DFT results

Calculations on Sc3Au2Cu in P4/mmm with SevenNet-0 (machine-learned potential) (remark: without LO-TO splitting) yield a highest-frequency Γ mode without LO–TO splitting of 167 1/cm.
Calculations on Hf2PtS5Se in P3m1 (+2% [1-100] uniaxial strain, lateral dimensions fixed) with HSE06+D3(BJ) (remark: without LO-TO splitting) yield a highest-frequency Γ mode without LO–TO splitting of 353 1/cm.
Calculations on HfTiSi in P4/nmm with r2SCAN meta-GGA (remark: without LO-TO splitting) yield a highest-frequency Γ mode without LO–TO splitting of 364 1/cm.
Calculations on VIrPb in F-43m with GGA-PBEsol (remark: without LO-TO splitting) yield a highest-frequency Γ mode without LO–TO splitting of 178 1/cm.
Calculations on Cs3CuF6 in P-1 (at 2 GPa) with HSE06 hybrid DFT (remark: without LO-TO splitting) yield a highest-frequency Γ mode without LO–TO splitting of 513 1/cm.
With r2SCAN meta-GGA, we obtain for GaAl3Sb3As in Pmm2 (remark: without LO-TO splitting) a highest-frequency Γ mode without LO–TO splitting of 347 1/cm.
With BEEF-vdW, we obtain for MgSc2CSb in P4/mmm (remark: without LO-TO splitting) a highest-frequency Γ mode without LO–TO splitting of 577 1/cm.
Calculations on InGa3Sb4 in Cm with PET-OMat-S (machine-learned potential) (remark: without LO-TO splitting) yield a highest-frequency Γ mode without LO–TO splitting of 204 1/cm.
With GGA-PBEsol, we obtain for Hf3Zn2In in P4/mmm (remark: without LO-TO splitting) a highest-frequency Γ mode without LO–TO splitting of 189 1/cm.
With DFT-LDA, we obtain for alpha-VIr (uniaxially strained by -1.5% along [100]) (remark: without LO-TO splitting) a highest-frequency Γ mode without LO–TO splitting of 357 1/cm.
With HSE06+D3, we obtain for Ga2PbBr6 in R3 (-1.5% biaxial strain in the (0001) plane) (remark: without LO-TO splitting) a highest-frequency Γ mode without LO–TO splitting of 314 1/cm.
With GGA-PBEsol, we obtain for Zn2SiO4 in I-42d (at 9 GPa) (remark: without LO-TO splitting) a highest-frequency Γ mode without LO–TO splitting of 953 1/cm.
With DFT-LDA, we obtain for CsKLi4AsP in Pmm2 (remark: without LO-TO splitting) a highest-frequency Γ mode without LO–TO splitting of 481 1/cm.
With r2SCAN meta-GGA, we obtain for SrCd4 in I4/mmm (on the lattice of SrIn4) (remark: without LO-TO splitting) a highest-frequency Γ mode without LO–TO splitting of 124 1/cm.
With HSE06+D3(BJ), we obtain for LaAlSb2S6 in R3m (remark: without LO-TO splitting) a highest-frequency Γ mode without LO–TO splitting of 360 1/cm.
Calculations on MgHg2Te3 in Cmc2_1 with CAM-B3LYP (remark: without LO-TO splitting) yield a highest-frequency Γ mode without LO–TO splitting of 248 1/cm.
With HSE06 hybrid DFT, we obtain for Cd4HgZnS6 in P3m1 (remark: without LO-TO splitting) a highest-frequency Γ mode without LO–TO splitting of 321 1/cm.
Calculations on ScGaAl2O6 in R3m with GGA-PBEsol (remark: without LO-TO splitting) yield a highest-frequency Γ mode without LO–TO splitting of 720 1/cm.
With PET-OMAD-S (machine-learned potential), we obtain for CaAlSb in I4/mmm (remark: without LO-TO splitting) a highest-frequency Γ mode without LO–TO splitting of 263 1/cm.
With GGA-PBEsol, we obtain for Y3Sc2InN6 in C2/m (uniaxially strained by +2.4% along [010]) (remark: without LO-TO splitting) a highest-frequency Γ mode without LO–TO splitting of 599 1/cm.
With PET-OMat-S (machine-learned potential), we obtain for MoNiSi2 in P4/nmm (remark: without LO-TO splitting) a highest-frequency Γ mode without LO–TO splitting of 426 1/cm.
Calculations on BaCuSn3 in I4mm (-0.5% biaxial strain in the (100) plane) with HSE06 hybrid DFT (remark: without LO-TO splitting) yield a highest-frequency Γ mode without LO–TO splitting of 164 1/cm.
Calculations on CsBrF2 in Pnnm ((010) plane strained biaxially by +1.5%, remaining dimensions unchanged) with GGA-PBEsol (remark: without LO-TO splitting) yield a highest-frequency Γ mode without LO–TO splitting of 449 1/cm.
With GFN1-xTB (tight binding), we obtain for Si5C in P3m1 (at 6 GPa) (remark: without LO-TO splitting) a highest-frequency Γ mode without LO–TO splitting of 671 1/cm.